Task: estimate the B3LYP-D4/C-PCM with no outer waters result for the [Al(C9H6NO)(H2O)4]²⁺ complex in water (octahedral, singlet, ligand bound by 1 phenolic O and 1 ring N; ligand, in any protonation state: 8-hydroxyquinolinate).
Answer: bond length Al–O(phenolic) 1.831 angstrom, Al–N(ring) bond length 1.986 angstrom, minimum Al–O(H2O) bond distance 1.914 angstrom and maximum Al–O(water) bond length 1.957 angstrom

Q: What does RPBE at r²SCAN's lattice give for the N_O–V_Al complex in rhombohedral lanthanum aluminate (charge +1, C1 symmetry, local vibrational mode: the highest of 2, mainly a stretch of O-N) (remark: its lab check passed, but had no case like this)?
A: The ω_harm is 1071 cm-1.

Q: What does r²SCAN+rVV10//rev-vdW-DF2 give for the reaction HfCpCl* → Hf(Cp)* + Cl* on Si-terminated HfSi(210) (axes b < c < a) (remark: the same calculation in rev-vdW-DF2 missed its lab check)?
A: The activation barrier relative to the adsorbed reactant is 1.39 eV.

Q: What does r²SCAN-D4/SMD//B3LYP-D4 give for the rupture of the Ti–O linkage of TiF3–OSi(OH)3 (a molecular model of titanium silicate) on reaction with HF in water (3 additional explicit waters, etchant concentration 1 mol/L, via initial coordination of the entering group to the metal) (remark: this method missed its lab check; in ωB97M-V/SMD it lies below a neighboring minimum, so is no barrier from that side; includes the metal's uptake of water; the metal may hold too few waters; forms with a further bridge, which can be much lower, were left out)?
A: The TS2 free energy referenced to the free reactants (H-transfer step, T = 25 °C) is -50.5 kJ mol⁻¹.

Q: What does PBEsol + Landauer transport give for the (20-25)[1-210] symmetric tilt grain boundary of hcp Hf (remark: the same calculation in r2SCAN missed its lab check; a lower structure may exist)?
A: The RA is 1.77 fΩ m², the ⟨R⟩, average electron reflection probability is 50.5 % and the G/A (Landauer) is 0.2856 ×10¹⁵ S/m².

Task: estimate the r²SCAN+rVV10 result for an MFM capacitor at V = 0 (film: Pca21 ZrO2 (001), both electrodes: TiN (111) with Ti termination) (8 cation planes thick, rock-salt TiN strained to fit the film, abrupt single-domain model, polarization counted from cubic fluorite, with 1/2 O removed and 1/2 N added for each outermost cation at its top interface, polarized toward the top interface, planes counted from the interface that the polarization points away from) (remark: not checked against measurements).
Answer: layer-averaged cation Bader charge (cation layer 7) 2.64 e and layer-averaged cation Bader charge (cation layer 8) 1.98 e

Q: What does r²SCAN-D4//ωB97X-D3(BJ) give for the protolytic elimination of C2H6 from Ga(C2H5)3 + CH3CH2OH to form Ga(CH3CH2O)(C2H5)2 in the gas phase (remark: the same calculation in ωB97M-V missed its lab check on activation energies)?
A: The activation enthalpy at 298 K relative to the separated reactants on the singlet surface is 8.6 kJ mol⁻¹.

Q: What does LAK on r²SCAN geometries give for an O atom (bonded to 1 Ga and 2 Zn; 3.12 Å from the defect) at an O vacancy (charge 0; the missing O was bonded to 1 Ga and 2 Zn; nearest metals Ga at 1.5 Å, Zn at 1.6 Å, Zn at 1.7 Å, Zn at 3.5 Å and Zn at 3.6 Å) in amorphous Ga-Zn mixed oxide with a molar Ga-to-Zn ratio of 1:1 (remark: such values missed their lab check; a learned potential made the glass)?
A: The ¹⁷O quadrupole coupling C_Q (eQV_zz/h) is 4.02 MHz.